Calculated properties

Q: What does Boltzmann equation in r²SCAN give for SrTh$_{2}$GeNb$_{2}$O$_{12}$ (C2/c) (temperature: 600)?
A: The average relative linewidth ⟨Γ/ω⟩ at 600 K from the r2SCAN phonon Boltzmann equation is 5.84 % and the ratio of coherence conductivity κ$_{c}$ to total lattice thermal conductivity κ$_{L}$ at 600 K (BTE with the r2SCAN functional) is 46.82 %.

Q: What does Boltzmann equation in r²SCAN give for Ag$_{5}$Mn$_{4}$Ga$_{5}$CrTe$_{15}$ (Cm) (temperature: 600)?
A: The average relative linewidth ⟨Γ/ω⟩ at 600 K from the r2SCAN phonon Boltzmann equation is 6.34 %.